According to DFT (PBE), the point defect C_N (site 4 of 4) in TaMoN₂ [P3m1, trigonal] (dopant: C, 25%) has a D(E) averaged from about 0.4 eV below to about 0.4 eV above EF of 0.349 states/eV per atom.

At the DFT (PBE) level, TaNbAsP [Imm2, orthorhombic] shows a D(E) averaged from about 0.4 eV below to about 0.4 eV above EF of 0.231 states/eV per atom.

At the DFT (r2SCAN) level, aluminum shows a D(E) averaged from about 0.4 eV below to about 0.4 eV above EF of 0.376 states/eV per atom.

According to DFT-LDA, Si₃CGe₂ [Imm2, orthorhombic] (+1.6% biaxial strain in the (001) plane, indexed on the ordered cell) has a D(E) averaged from about 0.4 eV below to about 0.4 eV above EF of 0.092 states/eV per atom.

At the DFT (PBEsol) level, MgLa₂Ni₂ [P4/mbm, tetragonal] shows a D(E) averaged from about 0.4 eV below to about 0.4 eV above EF of 0.729 states/eV per atom.

At the DFT (PBE) level, a neutral Mg vacancy (site 1 of 2) in Mg2Ag3In3 [P-6m2] (24-atom cell) (remark: doubtful) shows a D(E) averaged from about 0.4 eV below to about 0.4 eV above EF of 0.339 states/eV per atom.

According to DFT-LDA, HfFe2 [Fd-3m] has a D(E) averaged from about 0.4 eV below to about 0.4 eV above EF of 1.115 states/eV per atom, a spin polarisation near the Fermi level of -11.90 % and a maximum local spin moment of 1.414 Bohr magnetons.

According to DFT (PBE), Ta₄AlC₃ MAX phase has a D(E) averaged from about 0.4 eV below to about 0.4 eV above EF of 0.301 states/eV per atom.